First-principles data

According to AM05, Sc2GeSiO7 (Cm, No. 8) has a formation energy of -2.84 eV per atom.
According to DFT (PBEsol), Ga3N2Sb (P6_3mc, No. 186) has a formation energy of -0.25 eV per atom.
At the optB88-vdW level, Sr2TiSnO6 (strontium titanium tin oxide) (I4/m, No. 87) shows a formation energy of -3.05 eV per atom.
At the DFT (r2SCAN) level, ordered TlCl0.5I0.5 (Amm2, No. 38) (remark: doubtful: it includes the strain energy of another functional's geometry) shows a formation energy of -0.97 eV per atom.